LDA predicts that a bilayer of α-In2Se3-type In2S3 (fourfold side down) in AbBcA CaAbC stacking (site letters run upward through the stack, cations lowercase and anions uppercase) (remark: not checked against measurements; rough, as the gap is nearly or fully closed; a layer's own planes slip at some shifts, so it may keep its form only by symmetry) has an energy relative to AbBcA BcCaB stacking of 2.53 meV per unit cell, an interlayer spacing between the facing atomic planes of 2.845 Å, an electrostatic potential step (vacuum above minus below) of -2728.2 mV, an interlayer shear mode of rigid layers of 15.0 cm-1 and an interlayer breathing mode of rigid layers of 27.9 cm-1.
rev-vdW-DF2 gives a bilayer of α-In2Se3 (fourfold side down) in AbBcA AbBcA stacking (site letters run upward through the stack, cations lowercase and anions uppercase) (remark: not checked against measurements; rough, as the gap is nearly or fully closed; a layer's own planes slip at some shifts, so it may keep its form only by symmetry; sensitive to the choice of valence shells) an energy relative to AbBcA BcCaB stacking of 108.68 meV per unit cell and an interlayer spacing between the facing atomic planes of 3.782 Å.